formula	symmetry	case	functional	result
cubic W	Im-3m	copper atoms randomly occupying tungsten lattice sites, 6.0 per 100 lattice sites	GGA-PBEsol	typical Cu–Cu nearest-neighbor distance 3.20 Å; typical separation of Cu from its nearest W neighbour 2.69 Å; typical W–W nearest-neighbor distance 2.69 Å
hexagonal Ru	P6$_{3}$/mmc	copper atoms randomly occupying ruthenium lattice sites, 12.0 per 100 lattice sites	GGA-PBEsol	typical Cu–Cu nearest-neighbor distance 2.62 Å; typical separation of Cu from its nearest Ru neighbour 2.60 Å; typical Ru–Ru nearest-neighbor distance 2.59 Å